| compound | symmetry | functional | bulk modulus B [GPa] |
|---|---|---|---|
| Al2Ir2NiCoZr2 | P-4m2, No. 115 | DFT (r2SCAN) | 190 |
| C12H10CoN4O6V2 | P-1, No. 2 | r2SCAN+rVV10 | 26 |
| Zr6MnIn2 | P-62m | DFT (r2SCAN) | 88 |
| Au-Zn-Ga compound Au8Zn2Ga | C2/m, No. 12 | DFT (r2SCAN) | 122 |